Q: What does r²SCAN+rVV10 in VASP give for a 4-atom Re cluster on monolayer MoS2 (unreacted with the surface) (remark: this method missed its lab check; rests on an intact structure that is metastable against reacting with the surface)?
A: The energy change on going from the flat-lying to the heaped or upright form is -1.58 eV.